First-principles data

Formula & Space group & System & Functional & Remark & Result \\
\hline
Mo2S2TeSe & #160 & 1:1 superlattice & r2SCAN+rVV10 & - & elastic stiffness constant C33 47.66 GPa; elastic stiffness constant C44 15.08 GPa; Poisson's ratio (Hill) 0.229 \\
WMoSe2S2 & #187 & 2:2 superlattice & GFN1-xTB (tight binding) & doubtful: it relaxed to a cell whose proportions differ from the given one's by over 8% & elastic stiffness constant C33 90.31 GPa; elastic stiffness constant C44 12.03 GPa; maximum zone-centre phonon frequency ω_max of the modelled cell 398.0 cm⁻¹; Poisson's ratio (Hill) 0.251 \\
ordered Cd0.5Mg0.5O & #115 & - & PBEsol & - & elastic stiffness constant C33 133.1 GPa; elastic stiffness constant C44 45.32 GPa; maximum zone-centre phonon frequency ω_max of the modelled cell 504.6 cm⁻¹; Poisson's ratio (Hill) 0.381; aggregate compressional wave velocity VP 5.445 km s⁻¹; vt (polycrystal) 2.384 km s⁻¹ \\
Zn4SeSTe2 & P3m1 & 1 + 1 superlattice & PBE & - & elastic stiffness constant C33 104.3 GPa; elastic stiffness constant C44 20.64 GPa \\
Mo2TeSSe2 & #160 & 1:1 superlattice & PBE+D3(BJ) & - & elastic stiffness constant C33 59.45 GPa; elastic stiffness constant C44 22.45 GPa; Poisson's ratio (Hill) 0.210 \\
3R-MoSSe & - & - & LDA & - & elastic stiffness constant C33 54.95 GPa; elastic stiffness constant C44 20.55 GPa; Poisson's ratio (Hill) 0.223 \\
Sn2S2TeSe & #156 & 1:1 superlattice & PBE+D3(BJ) & - & elastic stiffness constant C33 31.43 GPa; elastic stiffness constant C44 9.39 GPa \\